DFT results

- gas-phase reaction Zr(NEt2)(OMe)3 → Zr(NEt2)(OMe)2 + OMe: PBE0-D3(BJ) R(Zr-O_LG) in the reactant, LG = leaving group 1.934 Å, total Wiberg-Mayer bond order to the leaving ligand 0.93, compliance-based force constant of the bond that breaks 356 N/m, total Bader charge of the departing ligand in the reactant complex -0.67 e, electronic dissociation energy to frozen fragments 492 kJ mol⁻¹
- gas-phase atomization of GaF to Ga + F: PBE0-D3(BJ)//ωB97X-D3(BJ) (remark: not checked against measurements) ΔE_diss(0 K) 5.83 eV
- gaseous GaF(OH)2⁺, doublet, cation of: fluorodihydroxogallium: ωB97X-D3(BJ) lowest integrated spin density on one hydroxyl ligand (Hirshfeld partitioning) 0.00, highest Hirshfeld spin population of any OH ligand 0.97
- an isolated pair of neutral Mg and Cs atoms, lowest electronic state found: scalar-relativistic r2SCAN energy spacing of the two most stable electronic configurations identified at an interatomic distance of 0.6 Å 0.93 eV, energy spacing of the two most stable electronic configurations identified at an interatomic distance of 0.7 Å 0.33 eV, energy spacing of the two most stable electronic configurations identified at an interatomic distance of 0.8 Å 0.08 eV, energy spacing of the two most stable electronic configurations identified at an interatomic distance of 0.9 Å 0.03 eV, energy spacing of the two most stable electronic configurations identified at an interatomic distance of 1 Å 0.03 eV, energy spacing of the two most stable electronic configurations identified at an interatomic distance of 1.1 Å 0.02 eV